## silver lead mercury oxide Ag$_{2}$Pb$_{2}$Hg$_{2}$O$_{5}$ [Pnna, #52], temperature: 300, mass of: Hg, mass: 107.9
Boltzmann equation in PET-MAD, on a structure that the potential relaxed and DFT didn't, with Hg's mass set to 107.9 results
κ$_{C}$/(κ$_{P}$ + κ$_{C}$) at T = 300 K (MLIP-based phonon BTE, mass substitution on one element): 25.41 %
MLP-BTE ratio of four-phonon to total scattering for heat-conducting modes at T = 300 K, with the mass of one atomic species altered: 8.4 %
mean free path Λ$_{50}$ at which the normalized cumulative κ$_{lat}$ reaches 0.5 (BTE with an ML potential, one element's mass modified, T = 300 K): 12.3 nm
a-axis lattice thermal conductivity at 300 K (BTE, machine-learned potential, atomic mass of one element modified): 1.14 W/mK
κ$_{ph}$,b (300 K, BTE with an ML potential, modified mass for one atomic species): 1.17 W/mK
lattice thermal conductivity along the c axis at 300 K (BTE, machine-learning potential) with the atomic mass of one element changed: 0.57 W/mK

## vaterite LuBO3 [C2/c], temperature: 300
Boltzmann equation in r²SCAN results
r2SCAN average phonon linewidth-to-frequency ratio at 300 K: 2.6 %

## copper cobalt rhodium oxide Cu$_{3}$CoRh$_{2}$O$_{6}$ [C2/m, #12], temperature: 300
r²SCAN+U results
c-axis lattice thermal conductivity at 300 K from the Boltzmann transport equation with r2SCAN+U: 54.25 W/mK

## holmium iron nickel antimonide Ho$_{7}$FeNi$_{8}$Sb$_{8}$ [F$\bar{4}$3m, #216]
r2SCAN results
remark: 4f moments left out
largest atomic magnetic moment: 3.43 μ_B
volume magnetization μ$_{0M}$: 0.00 T
magnetic energy difference ΔE = E$_{other}$ − E$_{FM}$ (lowest-energy other order): -10 meV per magnetic atom

## Na3BiSe3 [P213]
r²SCAN+rVV10 results
mean atomic volume: 25.0 A^3/atom

## SrCuBS4 [I4/mcm]
r2SCAN results
ΔE vs. competing phases: 28 meV per atom

## CaGeSeO6 [P-6c2], (11-24) surface
r2SCAN results
surface energy per unit area: 0.91 J/m²

## MgRhIrS4 [Imma], temperature: 300
HSE06 results
HSE06 BTE lattice thermal conductivity κ$_{L}$ in the best-conducting direction at 300 K: 34.34 W/mK
average isotopically pure lattice thermal conductivity at 300 K (BTE, HSE06): 30.85 W/mK
fractional four-phonon scattering rate Γ$_{4}$/Γ$_{tot}$ of heat-carrying phonons at 300 K from the HSE06 Boltzmann transport equation (BTE): 3.0 %
phonon mean free path at 50% cumulative lattice thermal conductivity at 300 K (BTE, HSE06): 260.3 nm
lattice contribution to the a-axis thermal conductivity at 300 K (HSE06 + BTE): 34.34 W/mK
κ$_{L}$ along b at 300 K (BTE, HSE06): 28.14 W/mK

## AgGe$_{2}$O$_{12}$Sc$_{2}$Sr$_{2}$V [I4$_{1}$/acd, #142]
r2SCAN results
computed direct band gap: 2.66 eV

## B$_{3}$N$_{3}$Sb [P$\bar{3}$, #147]
r²SCAN+rVV10 results
compression modulus: 87 GPa

## Ge$_{2}$In$_{4}$MgN$_{8}$Zn [Pm, #6], gap: own, wavelength: 589, thickness: 500
r2SCAN results
computed energy of the absorption threshold above the fundamental gap: 0.04 eV
computed E$_{P}$ at the smallest direct gap: 5.56 eV
index of refraction at 589 nm: 2.63
double refraction for 589 nm light: 0.065

## zirconium tantalum boride ZrTaB$_{4}$ [Immm, #71]
r2SCAN results
shear modulus G: 227 GPa
Young's modulus (Y): 536 GPa

## lanthanum gallium oxide La$_{4}$Ga$_{6}$O$_{15}$ [Cm, #8]
r2SCAN results
static dielectric constant: 18.0

## As$_{2}$Ba$_{2}$BiIn$_{2}$Pt [P3m1, #156]
r²SCAN+rVV10 results
net spin moment: 0.00 μ_B/atom

## beryllium telluride BeTe [P6$_{3}$mc, #186]
r2SCAN results
enthalpy of formation: -0.46 eV/atom

## O$_{6}$PtSrTe [P312, #149]
HSE06 results
computed direct band gap: 4.15 eV

## CuO [P21/c]
r²SCAN+U results
enthalpy of formation: -0.77 eV/atom
experiment: CuO (monoclinic, C2/c): formation enthalpy -157.3 kJ/mol

## Zr-Pt-Cd compound ZrPtCd$_{2}$ [F$\bar{4}$3m, #216]
HSE06 results
enthalpy of formation: -0.51 eV/atom

## bismuth manganese titanium oxide Bi$_{2}$MnTiO$_{6}$ [R3, #146]
r²SCAN+U results
enthalpy of formation: -2.09 eV/atom

## LiAgAl2Te4 [I-4], (101) surface
r²SCAN+rVV10 results
surface energy per unit area: 0.47 J/m²

## Tl2AgAuGe2Te6 [C2/c]
r2SCAN results
compression modulus: 17 GPa

## As$_{4}$Bi$_{4}$O$_{11}$S [P$\bar{1}$, #2]
r²SCAN+D4 results
frequency of the lowest Γ-point optical mode: 21 1/cm
maximum phonon frequency ω$_{max}$ at Γ (with NAC): 758 1/cm
cross-plane static permittivity ε$_{s}$: 22.42

## hafnium titanium oxide HfTi$_{2}$O$_{6}$ [P2$_{1}$/c, #14]
HSE06 results
computed band gap: 4.09 eV

## lithium copper arsenide LiCu$_{2}$As [F$\bar{4}$3m, #216], start: r²SCAN
G0W0 from r²SCAN results
G0W0 electron lifetime at 2 eV: 9.1 fs
G0W0 electron inelastic mean free path at 2 eV: 7.2 nm
G0W0 quasiparticle lifetime of holes 2 eV below the Fermi level: 10.9 fs
G0W0 hole inelastic mean free path at 2 eV: 2.7 nm
G0W0 electron inelastic mean free path at 5 eV: 2.2 nm